Calculated properties

| Crystal | Case | Theory | Normal stress (at 30% strain) [GPa] |
|---|---|---|---|
| defect-free fcc Cu | strained in tension perpendicular to (11$\bar{1}$) at 0 K, lateral lattice vectors frozen, shear not allowed, minimal cell and hence no slip, tensile stress > 0 | RPBE | 17.0 |